First-principles data

scalar-relativistic MP2 predicts that the isolated neutral Na–Ba diatomic system (head-on approach along the lowest potential curve found, at the stated c.m. energy) (remark: not checked against measurements; less sure, as one determinant describes the pair poorly) has a r_min at 3 eV of 2.280 angstrom.
transition-state theory on optB88-vdW//r2SCAN+rVV10 predicts that the reaction Hf(OtBu)4 → C16H35HfO4* + H* (by C-H scission; Hf(OtBu)4 = tetrakis(tert-butoxo)hafnium) at a full inhibitor layer of trimethoxy(propyl)silane (bound by Si(nPr)(OMe)3 → SiC5H13O2* + CH2O* + ½ H2; 2.0 per nm²) on bare (110) face of tungsten (lateral cell area 1.48 nm², under 10 Pa of gas) (remark: not checked against measurements; an unconfirmed saddle; assumes that the H is carried off; the inhibitors move aside, over an unknown barrier; with estimated vibrations) has a log10 of the net rate per site in s⁻¹ at 150 °C, ignoring competing reactions of -12.5, a log10 of the net rate per site in s⁻¹ at 250 °C, ignoring competing reactions of -11.5 and a log10 of the net rate per site in s⁻¹ at 350 °C, ignoring competing reactions of -10.8.
DFT (r2SCAN) predicts that a Ga atom (neighbours O at 1.78, 1.88, 1.89 and 1.92 Å; nearest metal Ga at 2.97 Å; 2.87 Å from the defect) at interstitial H (charge +1; as a hydroxyl; nearest metals Ga at 2.3 Å, Ga at 2.6 Å, In at 2.7 Å, Ga at 2.9 Å and Ga at 3.1 Å) in low-density non-crystalline InGaZnO4 (mass density 4.75 g/cm³) (remark: such values missed their lab check; a learned potential made the glass; includes a lasting rearrangement of the glass) has a ⁷¹Ga quadrupolar coupling constant C_Q of -21.0 MHz and an EFG asymmetry parameter η of 0.20.
r2SCAN ΔSCF on r2SCAN+rVV10 geometries predicts that a C atom (bonded to H, 2 C and Mg; C-C 1.39 to 1.44 Å, C-Mg 2.40 Å) of intact adsorbed MgCp2 on Mo(110) slab with a p(2×1) array of O adatoms in threefold-coordinated hollows (½ monolayer) (surface concentration Γ = 0.89 nm⁻²) (remark: its lab check passed, but had no case like this; partly dissociated, with a bond stretched by over 18%) has a C 1s core-level binding energy relative to EF (calibrated against one experimental peak) of 283.92 eV.
DFT (r2SCAN) predicts that B on N's site in h-BN (P63/mmc) (at the measured lattice, charge -2) (remark: such values missed their lab check, which had only other elements) has an initial-state B 1s BE shift vs. pristine bulk (one atom, 0.0 Å from defect center) of -7.93 eV, an initial-state chemical shift of the B 1s binding energy with respect to the defect-free host, averaged over 3 atoms located 1.6 Å from the center of the defect of -3.52 eV, an initial-state B 1s BE shift vs. pristine bulk (one atom, 1.9 Å from defect center) of -2.50 eV and an initial-state chemical shift of the B 1s binding energy with respect to the defect-free host, averaged over 2 atoms located 3.0 Å from the center of the defect of -1.66 eV.
scalar-relativistic r2SCAN predicts that an isolated pair of neutral Ru and La atoms (lowest electronic state found, spin-unrestricted) has a ⟨S²⟩(R = 0.8 Å) of 3.76, a ⟨S²⟩(R = 0.9 Å) of 0.76, a ⟨S²⟩(R = 1 Å) of 0.76, a ⟨S²⟩(R = 1.1 Å) of 0.76, a ⟨S²⟩(R = 1.2 Å) of 0.75 and a ⟨S²⟩(R = 1.3 Å) of 0.75.
r2SCAN+rVV10 gives a 5-atom W cluster on bare GaN(10-10) (lowest flat-lying form) (remark: the program warned about an electronic state) a shortest W-W internuclear distance in the cluster of 2.24 angstrom, a d_min(N_surf) of 1.92 angstrom, a cluster net charge from Bader analysis of 1.94 e, a net spin magnetisation of the cluster by Hirshfeld partitioning of 2.0 μ_B and a cluster–support adhesion energy, E_adh (gas-phase cluster fixed in the adsorbed geometry as reference, positive for binding) of 13.59 eV.
r2SCAN-D4//ωB97X-D3(BJ) predicts that the gas-phase dissociative ionization e⁻ + WOBr3 → WBr3⁺ + O + 2 e⁻ (remark: not checked against measurements; a ground state's spin is unsure) has an Eth (thermochemical, 0 K) of 15.08 eV.
optB88-vdW//rev-vdW-DF2 gives the reaction Ti(NH2)Br* → TiBr* + NH2* on N/Ti-terminated TiN(100) (remark: this method puts whole depositions too far uphill) an energy of reaction with all species adsorbed separately of 1.88 eV.
HSE06-D3(BJ)//r2SCAN+rVV10 gives the etch step (*Ge)SiCl3 + *Ge-Cl → *Ge-*Ge + SiCl4(g), where the two that stay were already bonded before the step (SiCl4 leaving, with a neighbour's Cl; once the site has reacted with 2 HCl) on (100)-oriented Si0.5Ge0.5 with a 2×1 surface whose dimer atoms each carry one Cl (reacting Si initially has nearest neighbors Cl at 2.03, 2.03 and 2.04 Å and Ge at 2.43 Å and loses its bond to the one at 2.43 Å, 1.22 nm² cell) (remark: r2SCAN+rVV10 missed its lab check on barriers; includes the strain of a crowded layer; one random arrangement of the alloy) a ΔE‡ of 1.23 eV.
RPBE//rev-vdW-DF2 predicts that the (011) face of hafnium monosilicide (HfSi) (Pnma) (outer planes as cut: Si2/Hf2/Hf2/Si2 at depths of 0.0/0.8/1.6/2.4 Å, axes: 6.9 × 3.8 × 5.2 Å) (remark: not checked against measurements) has a WF of 4.24 eV.
B2GP-PLYP-D3(BJ)//ωB97X-D3(BJ) predicts that the dissociative attachment process e + MoCl3Br2 → Br + MoCl3Br⁻ in the gas phase (remark: not checked against measurements) has an Eth (thermochemical, 0 K) of -1.14 eV.
HSE06-D3(BJ)//r2SCAN+rVV10 predicts that tetrakis(dimethylamido)hafnium adsorbed on a full inhibitor layer of (dimethylamino)trimethylsilane (bound by SiMe3(NMe2) + H* → SiC3H9* + C2H7N; 3.9 per nm²) on amorphous Ta2O5 with 4.7×10¹⁴ OH/cm² (1.27 nm² supercell) (remark: not checked against measurements; one patch of a glass that a learned potential made; the slab has a lower form) has a molecular adsorption energy, E(surface + molecule) − E(surface) − E(molecule) of -0.77 eV.
DFT (r2SCAN) gives the complex formed by a Ga dopant on an In site and interstitial O in bixbyite diindium trioxide (Ia-3) (defect charge +2, C1 point symmetry) a ⟨d(O–O)⟩ over 2 O neighbors of the defect O of 1.449 angstrom and a net spin magnetic moment of 0 μ_B.
optB88-vdW//r2SCAN+rVV10 gives the reaction Ru(EtCp)2 → C14H17Ru* + H* (by C-H scission; Ru(EtCp)2 = bis(ethylcyclopentadienyl)ruthenium) at a full inhibitor layer of pentanenitrile (bound by BuCN → C5H8N* + ½ H2; 2.5 per nm²) on bare Ru(0001) (1.57 nm² cell) (remark: not checked against measurements) an energy of the adsorbed products relative to the separated reactants of -0.29 eV.
ωB97M-V//ωB97X-D3(BJ) gives gaseous GeMe2(NMe2) (name: (dimethylamido)dimethylgermanium) (remark: not checked against measurements) a first vertical ionization energy of 6.68 eV, an ionization energy (adiabatic) of 5.68 eV, a vertical electron affinity of 0.58 eV, an EA (adiabatic) of 1.32 eV and an anion vertical detachment energy of 2.10 eV.
DFT (r2SCAN) predicts that an In atom (bonded to 6 O; 3.65 Å from the defect) at an O vacancy holding two H (charge 0; as two H on metals; the missing O was bonded to 1 In and 2 Zn; nearest metals Zn at 2.2 Å, In at 2.2 Å, Zn at 2.4 Å, In at 2.9 Å and Zn at 3.2 Å) in amorphous phase of In-Ga-Zn-O with 2:1:3 cation stoichiometry (remark: not checked against measurements; a learned potential made the glass; with the core hole its sign may differ) has a ΔEB(In 1s, initial state) with respect to the pristine-film In average of 0.47 eV and an In 1s BE shift (initial state only, same atom, defective minus pristine) of 0.04 eV.
hybrid DFT (HSE06) gives an interstitial P atom in 2H-tungsten(IV) sulfide (P6_3/mmc) (each chemical potential set to the energy per atom of the pure element) (remark: a lower state may be missing; not checked against measurements) a formation energy for EF in the middle of the band gap of 3.13 eV, a q minimizing the formation energy E_f(q) at EF = Eg/2 above the VBM of -1 e, a formation energy in the 0 charge state with the Fermi level at the valence band maximum of 3.77 eV and a formation energy in the -1 charge state with the Fermi level at the valence band maximum of 3.93 eV.
scalar-relativistic r2SCAN predicts that the isolated neutral Mg–Au diatomic system (spin treatment: unrestricted, state: lowest found) has a number of excess majority-spin electrons at a distance of 0.6 Å of 3, a number of excess majority-spin electrons at a distance of 0.7 Å of 3, a number of excess majority-spin electrons at a distance of 0.8 Å of 3, a number of excess majority-spin electrons at a distance of 0.9 Å of 3, a number of excess majority-spin electrons at a distance of 1 Å of 3 and a number of excess majority-spin electrons at a distance of 1.1 Å of 3.
DFT (PBEsol) gives a single Cu adatom on two layers of pseudomorphic Zn on Cu(111) (remark: not checked against measurements; the adatom is metastable, as it's lower once it enters or rearranges the surface; the added element's arrangement is assumed) an adatom migration barrier for hopping in the most favorable direction of 0.039 eV.
transition-state theory on optB88-vdW//r2SCAN+rVV10 predicts that the reaction O-H* + MoO2Cl2 → O-MoO2Cl* + HCl at a full inhibitor layer of 1,2,4-triazole (bound by triazole + OH* → C2H2N3* + H2O; 2.7 per nm²), less one molecule per cell, on amorphous Al2O3 with 7.2 OH per nm² (1.11 nm² cell, gas at 10 Pa) (remark: not checked against measurements; one patch of a glass that a learned potential made; the slab has a lower form; with estimated vibrations) has a log10 of the net rate per site in s⁻¹ at 250 °C, ignoring competing reactions of 4.2, a log10 of the net rate per site in s⁻¹ at 400 °C, ignoring competing reactions of 4.2 and a log10 of the net rate per site in s⁻¹ at 550 °C, ignoring competing reactions of 4.1.
r2SCAN-D4//PBE0-D3(BJ) predicts that the gas-phase reaction V(OiPr)4 → V(OH)(OiPr)3 + propene (remark: not checked against measurements) has a reaction enthalpy change, ΔH_rxn (298 K) of 77.6 kJ/mol.
r2SCAN+rVV10 predicts that OH-covered m-HfO2(001) with 7.6 nm⁻² bridge-bonded OH, after one-for-one Br-for-OH exchange of 0.9 OH nm⁻² (1.05 nm² surface cell) (remark: from a provisional projection) has a mean ICOHP for Br-Hf pairs where the added Br binds to 1 Hf of -2.80 eV and an ICOBI bond index of the Br–Hf bonds, averaged over added Br with Hf coordination number 1 of 0.48.
r2SCAN+rVV10 gives the ligand transfer F* + Al(CH3)3 → CH3* + AlF(CH3)2, which hands CH3 to the added Al atom (originally bonded to 5 F) on alpha-AlF3 (01-12) slab with one surplus AlF3 formula unit on the surface (1.92 nm² surface cell) (remark: not checked against measurements) an energy of adsorption before the reaction step (negative if bound) of -1.96 eV, a net reaction energy including product desorption, relative to the separated reactants of -0.31 eV, an E(adsorbed products) − E(separated reactants) of -2.48 eV and a ΔE_des of the gaseous product of 2.17 eV.